DFT results

- Tl₃Sc₅O₁₂(10-11) surface [No. 146]: DFT (r2SCAN) surface energy 1.04 J/m²
- Ga₅AlSb₅As(11-20) surface [No. 156]: r²SCAN+rVV10 surface energy 0.70 J/m²
- LiAuAl(331) surface [No. 216]: DFT (r2SCAN) surface energy 0.64 J/m²
- TiTaPd6 [P63/mmc], (10-11) surface: DFT (r2SCAN) surface energy 1.94 J/m²
- Sc₄SiTe₃(010) surface [No. 13]: DFT (r2SCAN) surface energy 0.63 J/m²
- GaSiTe(10-10) surface [No. 186]: r²SCAN+D4 surface energy 0.69 J/m²
- ordered KTa₀.₅Nb₀.₅O₃(001) surface [No. 99]: DFT (r2SCAN) surface energy 0.80 J/m²
- γ-MoC [P-6m2], (30-31) surface: DFT (r2SCAN) surface energy 3.48 J/m²
- W(N₃)₆(10-11) surface [No. 147]: r²SCAN+rVV10 (remark: perhaps lowered by a distortion) surface energy 0.14 J/m²
- NbNi₆Al(111) surface [No. 221], no spin: DFT (r2SCAN) surface energy 2.31 J/m²
- La₃BSb(210) surface [No. 221]: DFT (r2SCAN) surface energy 0.79 J/m²
- La₅Th₃Ge₆(10-2) surface [No. 1]: DFT (r2SCAN) surface energy 1.06 J/m²
- Cs12Ag5BiCuV5Te20Se4 [F222], (031) surface: r²SCAN+rVV10 surface energy 0.21 J/m²
- Fe₂O₃(010) surface [No. 63]: DFT (r2SCAN) surface energy 0.68 J/m²; vs experiment: Fe2O3 (haematite, R-3c): mean surface energy = 1.357 J/m² (surface free energy in vacuo)
- Sc₂ZrTaReOs₃(101) surface [No. 25]: DFT (r2SCAN) surface energy 2.78 J/m²
- Cd₃Ga₃SbSi₂O₁₄(10-11) surface [No. 150]: DFT-PBEsol (remark: may be polar) surface energy 1.14 J/m²
- NiCu₁₁Ge₃Sb(001) surface [No. 11], no spin: DFT (r2SCAN) surface energy 0.87 J/m²
- Ag24RuSb7O32 [C2], (100) surface: DFT (r2SCAN) surface energy 0.93 J/m²
- BaMgCdTe3 [Cmcm], (130) surface: DFT (r2SCAN) surface energy 0.28 J/m²
- Ag₇Hg(AsO₄)(SO₄)Te₂(011) surface [No. 4]: DFT (r2SCAN) (remark: may be polar) surface energy 0.47 J/m²
- Bi₁₄WO₂₄(1-11) surface [No. 1]: DFT (r2SCAN) surface energy 0.25 J/m²
- Co₃GaB(111) surface [No. 221]: DFT (r2SCAN) surface energy 2.02 J/m²
- HfTa₂Nb₂W₁₂Os₂(100) surface [No. 12]: DFT (r2SCAN) surface energy 3.15 J/m²
- Ca₃B₂N₄(100) surface [No. 221]: r²SCAN+rVV10 (remark: may be polar) surface energy 1.45 J/m²